{"formula": "Ce3UB3C5", "sg": "No. 25", "xc": "DFT (PBEsol)", "atomic volume [Å³/atom]": 12.4}